Calculated properties

PET-OMat-S (machine-learned potential) predicts that Ca3Ga2O6 (I4/mmm) (+2% uniaxial strain along [100], other dimensions held) has an energy relative to the unstrained cell of 2.625 meV/atom and a uniaxial stress, positive in tension of 3.254 GPa.